First-principles data

| Formula | Symmetry | System | Theory | Remark | E_vac − EF [eV] |
|---|---|---|---|---|---|
| In3Zr (100) | #139 | 8.4 Å film | r2SCAN | - | 4.20 |
| Ca2SrZn2 | - | thin (100)-oriented layer, about 9 Å thick (on the ordered crystal's own axes), with Mg for the outermost Ca | PBEsol | - | 3.08 |
| ScPd | - | (110) film, about 9 Å thick, with Y for the outermost Sc | LDA | - | 2.66 |
| NNi6Zn2 (111) | #225 | 12.5 Å film | r2SCAN | - | 5.29 |
| Y3Zn2Ga | - | (110) film, about 8 Å thick, with Al for the outermost Ga | PBEsol | - | 3.73 |
| Ba2CuPPd6 (11-20) | #166 | 13.6 Å film | r2SCAN | - | 3.56 |
| Ti2ZnZr3 | - | thin (110)-oriented layer, about 9 Å thick | HSE06 | - | 3.95 |
| PdRu3Si3Zr2 (110) | #38 | 7.1 Å film | r2SCAN+SOC | - | 4.11 |
| AuBaGeIn2 (100) | #107 | 7.0 Å film | optB88-vdW | - | 3.83 |
| CoSiZr (010) | #11 | 3.8 Å film | PBEsol | doubtful | 3.35 |
| Ru5V4Zr (110) | #123 | 8.4 Å film | optB88-vdW | - | 4.31 |
| AmCl3 (0001) | #176 | 8.2 Å film | PBEsol+SOC | doubtful | 5.76 |
| Ag2CuIn4 | C2/m | (001) surface, 5.4 Å film | r2SCAN | - | 4.22 |
| Sr2AgZn | P4/mmm | (110) surface, 10.9 Å film | r2SCAN+SOC | - | 2.71 |
| Pt2Ni3Sn4 | P3m1 | (11-20) surface, 8.3 Å film | PBEsol | - | 4.64 |
| La3RhSe2 | - | thin (001)-oriented layer, about 9 Å thick (on the ordered crystal's own axes) | LDA | - | 3.05 |
| Sc2Cu2Bi | P4/mbm | (101) surface, 10.0 Å film | HISS | - | 3.29 |
| AuIn2Ni2 (101) | #127 | 12.0 Å film | BEEF-vdW | - | 4.54 |
| Au2Cu | - | thin (001)-oriented layer, about 11 Å thick, with Zn for the outermost Au | HSE06 | - | 3.70 |
| NTi2Zn | - | thin (10-10)-oriented layer, about 13 Å thick, with Hf for the outermost Ti | optPBE-vdW | - | 4.03 |
| Ag2InSSe2 (010) | #9 | 6.2 Å film | LDA | doubtful | 5.90 |
| Ba3Pd2Zn4 (001) | #12 | 8.8 Å film | PBEsol | - | 2.76 |
| AlC2PV4 (11-20) | #187 | 5.9 Å film | LDA | - | 4.45 |
| Y2HfP3 | I4/mmm | (110) surface, 13.6 Å film | HSE03 | - | 3.36 |
| Co2FePt | - | thin (100)-oriented layer, about 7 Å thick, with Cu for the outermost Fe | r2SCAN | - | 4.65 |
| CuSi4Ti4 (010) | #12 | 5.4 Å film | LDA | - | 4.00 |
| Fe2MnNi3 (100) | #129 | 7.0 Å film | PBEsol | - | 4.63 |
| As2Cr3Fe3Ge (10-10) | #189 | 15.3 Å film | HISS | doubtful | 4.23 |
| WRu5 | P-62m | (10-10) surface, 12.2 Å film | r2SCAN+rVV10 | - | 4.54 |
| Cu2Y3Zn4 | - | thin (001)-oriented layer, about 8 Å thick (on the ordered crystal's own axes), with La for the outermost Y | HSE12s | - | 3.24 |
| Fe5Si | Cmmm | (010) surface, 17.7 Å film | r2SCAN | doubtful | 4.91 |
| Ag2F5Zn (010) | #63 | 10.8 Å film | HSE06 | - | 7.95 |